Simulation summary

We ran LDA on Pd6Cu2AuZn3 (space group Cmmm) (remark: doubtful: it includes the strain energy of another functional's geometry) and found that its energy of mixing from Pd2AuZn and Pd2CuZn in the P4/mmm structure is 21.56 meV/atom.